monoclinic YInGaN3 (No. 12) | HSE03 | calculated direct band gap 1.783 eV
FePb2TaO6 (C2/m) | DFT-PBE (remark: doubtful) | hole effective mass m_h* harmonically averaged over directions 0.800 m_e
TaW2MoP4 (Cm), +1.6% biaxial strain in the (001) plane | DFT-PBEsol | density of states N(E) averaged over approximately E_F ± 0.2 eV 0.458 states/eV per atom | energy relative to the unstrained structure 11.24 meV/atom | average in-plane stress (σ_xx + σ_yy)/2 (tensile > 0) 7.618 GPa
TiSiC2 (Cm) | PET-OMat-S (machine-learned potential) (remark: without LO-TO splitting) | highest phonon wavenumber at q = 0 (without LO–TO splitting) 802 cm⁻¹
monoclinic Ta3Mo2VC6 (No. 6) | DFT-PBE | formation energy from the elements -0.4 eV per atom
trigonal MoSn2S2Se4 (No. 164) | DFT-PBEsol | density of states N(E) averaged over approximately E_F ± 0.2 eV 0.228 states/eV per atom
rhombohedral BST50 (No. 160) | DFT-PBEsol | V/N 12 Å3/atom
monoclinic Ga3AlSb2As2 (No. 8) | SevenNet-0 (machine-learned potential) (remark: without LO-TO splitting) | highest phonon wavenumber at q = 0 (without LO–TO splitting) 286 cm⁻¹